Within the Bethe-Salpeter equation (on r²SCAN's bands), aluminium nitride is found to have a total oscillator strength f_tot of the first bright exciton of 0.84 per nm³, a BSE binding energy of the lowest singlet exciton of 0.219 eV and an energy of the first bright exciton relative to the lowest singlet exciton of 0.000 meV. Measurements on it find an exciton binding energy of 53 meV (wurtzite, polarization-resolved photoluminescence).